H₂O₂ on clean RuAl(110) (coverage 1.00 per nm², reacted: split into 2 × OH (on Al and Ru), 1 O-O bond opened) was studied in vdW-DF2 (remark: the same calculation in r2SCAN+rVV10 missed its lab check; other products may be lower), where its reactive adsorption energy from the gas (negative if exothermic) equals -4.95 eV.